Calculated properties

1. cesium erbium niobium bromide CsErNb6Br18 [P-31c, trigonal]: r2SCAN+rVV10 (remark: 4f levels left out) theoretical band gap 1.05 eV
2. lithium copper neptunium sulfide LiCuNpS3 [Cmcm, orthorhombic]: DFT-r2SCAN mean electron effective mass 7.40 electron masses
3. Li2CeNpS4 [P2/m]: DFT-r2SCAN hole mass (along b) 19 m_e
4. MgAg2GeSe4 [I-4, tetragonal]: r2SCAN+rVV10 gap slope with pressure 38.8 meV/GPa, theoretical gap slope with log volume -2.11 eV, theoretical least direct gap slope with log volume -2.11 eV, hydrostatic bulk modulus 54.4 GPa